formula & symmetry & system & observed & theory & result \\
\hline
NaHoTiO4 & P-421m & temperature: 300 & - & r²SCAN & lattice thermal conductivity along c at 300 K by the Boltzmann equation in r2SCAN 1.21 W/(m K) \\
RaPdPtO4 & Pnma, no. 62 & temperature: 300 & - & r²SCAN & lattice thermal conductivity along c at 300 K by the Boltzmann equation in r2SCAN 6.81 W/(m K) \\
Ho3SbO3 & C2/m, no. 12 & temperature: 300 & - & r²SCAN & lattice thermal conductivity along c at 300 K by the Boltzmann equation in r2SCAN 1.79 W/(m K) \\
PrVO4 & I41/amd & - & - & r²SCAN & lattice thermal conductivity along c at 300 K by the Boltzmann equation in r2SCAN 11.32 W/(m K) \\
huntite-type neodymium aluminum borate & - & - & - & r²SCAN & lattice thermal conductivity along c at 300 K by the Boltzmann equation in r2SCAN 9.48 W/(m K) \\
aluminum nitride & F-43m, no. 216 & temperature: 300 & AlN (wurtzite, P63mc): thermal conductivity 2.85 W/(cm K) (300 K, highest measured value) & r²SCAN & lattice thermal conductivity along c at 300 K by the Boltzmann equation in r2SCAN 313.13 W/(m K) \\
FeHfTe & F-43m, no. 216 & temperature: 300 & - & r²SCAN & lattice thermal conductivity along c at 300 K by the Boltzmann equation in r2SCAN 22.19 W/(m K) \\
CsAgCdSe2 & P21/c, no. 14 & temperature: 300 & - & r2SCAN+rVV10 & lattice thermal conductivity along c at 300 K by the Boltzmann equation in r2SCAN 0.53 W/(m K) \\
Li3WO3N & P63mc & temperature: 300 & - & r²SCAN & lattice thermal conductivity along c at 300 K by the Boltzmann equation in r2SCAN 17.44 W/(m K) \\
TbHo2BiO3 & C2/m & temperature: 300 & - & r²SCAN & lattice thermal conductivity along c at 300 K by the Boltzmann equation in r2SCAN 1.58 W/(m K) \\
TmOCl & R-3m, no. 166 & temperature: 300 & - & r2SCAN+rVV10 & lattice thermal conductivity along c at 300 K by the Boltzmann equation in r2SCAN 1.42 W/(m K) \\
Fr2PoO3 & P21/c, no. 14 & temperature: 300 & - & r²SCAN & lattice thermal conductivity along c at 300 K by the Boltzmann equation in r2SCAN 0.59 W/(m K) \\
SrGa4As4 & P-3m1, no. 164 & temperature: 300, grain: 50 & - & r²SCAN & lattice thermal conductivity along c at 300 K by the Boltzmann equation in r2SCAN 9.10 W/(m K); share of the lattice thermal conductivity in r2SCAN at 300 K that is left in grains of 50 nm 49 % \\
Ra2TiO4 & P21/c, no. 14 & temperature: 300 & - & r²SCAN & lattice thermal conductivity along c at 300 K by the Boltzmann equation in r2SCAN 0.73 W/(m K) \\
YbTh(PO4)2 & Pc, no. 7 & temperature: 300 & - & r²SCAN & lattice thermal conductivity along c at 300 K by the Boltzmann equation in r2SCAN 2.61 W/(m K) \\